DFT results

* Ti2Ni-type RhHf2, point defect Sc_Hf (6-fold site), 1/16 substitution: PBEsol average DOS within approximately ±0.4 eV of the Fermi level 0.932 states/eV per atom
* Ba2CaGa2P4 (C2/m): HSE06 heat of formation -0.97 eV per atom
* La4H3F9 (Cm): PET-MAD-S 1.6 (machine-learned potential) Θ_D (elastic) 367.9 K
* Ga6YLa2 (R-3m): HSE06 heat of formation -0.79 eV per atom
* ordered AlAs0.4Sb0.6 (Cm): PBEsol volume 26.5 A^3/atom
* PdNi2Sn (P4/mmm), Ag substituting for Pd, 1 in 8: PBEsol ΔE_sub 0.89 eV
* Al4Ni2IrRu (R-3m), point defect V_Ir⁰, 32-atom simulation cell, with respect to the elemental phases: PBEsol E_f 1.34 eV
* AlGeTe3 (P-31m), sheet, 2 layers: r²SCAN+D3(BJ) m_e* 0.23 m0
* Bi2CuRb2Cs3 (R-3m): r²SCAN shear modulus (VRH average) 6.20 GPa, VRH Young's modulus 16.16 GPa, c11 26.41 GPa, c12 10.07 GPa, c13 3.69 GPa, c33 35.38 GPa
* ZnIrSrO5 (C2/c), point defect Ga_Zn, 1/4 substitution: PET-OMat-S (machine-learned potential) ΔE_sub -1.85 eV
* Ba2Ti2O5 (P4/mmm): r²SCAN+rVV10 average DOS within approximately ±0.4 eV of the Fermi level 0.363 states/eV per atom
* HgCd2Mg2S5(010) surface (Cm), 6.1 Å slab: r²SCAN VBM depth below vacuum 6.17 eV
* AuMoV2 (P4/mmm), neutral vanadium-on-Mo antisite, 32-atom simulation cell, with respect to the elemental phases: HSE06 (remark: doubtful: it includes the strain energy of another functional's geometry) E_f -0.08 eV
* Ti2AgAl3 (P3m1), neutral Al-on-Ag antisite, 24-atom cell, from the pure elements: HSE06 (remark: doubtful: it includes the strain energy of another functional's geometry) E_f 0.28 eV
* BiAgNi6 (P4/mmm): r²SCAN (remark: doubtful) net magnetic moment μ 0.29 Bohr magnetons per atom
* AuNbTi(001) surface (P4/nmm), 9.2 Å slab: rMS-RPBEl average DOS within approximately ±0.2 eV of the Fermi level 1.210 states/eV per atom